{"compound": "a-InGaZnO4 at a low density of 5.24 g/cm³", "system": "O atom (bonded to 2 Ga and 1 Zn; 2.99 Å from the defect) at interstitial H (charge +1; as a hydroxyl; nearest metals In at 2.4 Å, In at 2.6 Å, Ga at 2.9 Å, Ga at 3.0 Å and Zn at 3.2 Å)", "method": "LAK on r²SCAN geometries", "remark": "such values missed their lab check; a learned potential made the glass", "nuclear quadrupole coupling constant C_Q of ¹⁷O [MHz]": 4.97}